We ran PBEsol on Cr$_{4}$Fe (space group I4/m) and found that its calculated band gap is 0.0 eV. We ran PBEsol on HfZrPt$_{12}$In$_{2}$ (space group I4/mmm) and found that its C$_{33}$ is 325.2 GPa, its C$_{44}$ is 109.3 GPa, its ν$_{VRH}$ is 0.331, its polycrystalline longitudinal elastic wave velocity v$_{l}$ is 4.400 km s⁻¹, its polycrystalline shear wave velocity is 2.211 km s⁻¹ and its Debye temperature from elastic constants is 293.6 K.